orthorhombic Sc2SiS in Cmcm / r2SCAN / dimensionless electron–phonon coupling (EPC) strength λ 0.31 / partial λ of the lowest three phonon branches relative to λ_tot 21 % / Tc 0.00 K / anisotropic superconducting transition temperature 0.00 K / Sommerfeld constant γ including the electron-phonon factor (1 + λ) 5.3 mJ/(K² mol of formula units) / spin-summed Fermi-level DOS 0.43 per eV per atom